Computed values

We ran BEEF-vdW on rev-vdW-DF2 geometries on an ordered monolayer of the phosphonic acid C6H7O3P (R-PO(OH)2 → RPO3* + H2, R = phenyl) on Ru(0001) (clean surface) (remark: not checked against measurements; a small difference, which magnifies errors) and found that its reaction energy per added molecule (on going from 3.17 to 3.97 per nm², negative if favourable) is -2.5 eV and its reaction energy per added molecule (on going from 3.97 to 4.54 per nm², negative if favourable) is 0.1 eV.
When the initially bare monoclinic ZrO$_2$ ($\bar{1}$11) surface after exchanging 10.5 O nm⁻² for 2 F apiece (1.33 nm² cell) is calculated with r2SCAN+rVV10 (remark: a rebuilt layer, which a real surface needn't reach), the number of broken back bonds in the cell is 3.
When O hopping between interstitial positions in RhSi (space group Pnma) is calculated with r2SCAN+rVV10 on rescaled r2SCAN geometries (remark: not checked against measurements), the migration barrier for diffusion along [010] (without zero-point energy) is 0.13 eV and the migration barrier for diffusion along [010] (with zero-point energy from r2SCAN) is 0.10 eV.
When the reaction O-AlMe2* + H2O → O-AlMe(OH)* + CH4 (co-reactant's ligand exchange; following O-H* + AlMe3 → O-AlMe2* + CH4; the grafted Al is bonded to one O and one OH of the surface) on α-cristobalite SiO2(101) with 4.9 single silanols per nm² (1.63 nm² cell) is calculated with transition-state theory on RPBE//r2SCAN+rVV10 (remark: r2SCAN+rVV10 missed its lab check on barriers), the log10 of the rate of crossing the barrier in s⁻¹ (from the gas at 1 Torr, per free site, 200 °C) is 0.8, the log10 of the rate of crossing the barrier in s⁻¹ (from the gas at 1 Torr, per free site, 300 °C) is 1.0, the log10 of the rate of crossing the barrier in s⁻¹ (from the gas at 1 Torr, per free site, 400 °C) is 1.1, the log10 of the rate constant of crossing the barrier in s⁻¹ (from the adsorbed state, 100 °C) is 1.4, the log10 of the rate constant of crossing the barrier in s⁻¹ (from the adsorbed state, 200 °C) is 3.5 and the log10 of the rate constant of crossing the barrier in s⁻¹ (from the adsorbed state, 300 °C) is 4.9.